Simulation summary

## Pd$_{3}$Co$_{4}$ (space group C2/m), spin polarization neglected
r²SCAN results
calculated band gap E$_{g}$: 0.00 eV